With HSE06 ΔSCF on r2SCAN geometries, we obtain for the Zn_{Ga}–Sn_{Ga} center in zincblende GaAs (charge 0, atom: As with 2 Ga at 2.44 Å, 1 Zn at 2.45 Å and 1 Sn at 2.58 Å, 2.5 Å from the defect) (remark: such values missed their lab check; one k-point can split like atoms by about 0.3 eV) an As 3d XPS chemical shift relative to the defect-free host of -0.01 eV.